First-principles data

crystal; symmetry; case; functional; remark; net spin moment of the cell [μB]; largest spin moment on one atom [μB]
tavorite LiFeSO4F; P-1; neutral missing Fe atom (VFe) (site 1 of 2), 32-atom cell; r2SCAN+rVV10; doubtful: the moment doesn't fit the electron count, so bands are partly filled on this k-mesh; 5.059; 3.909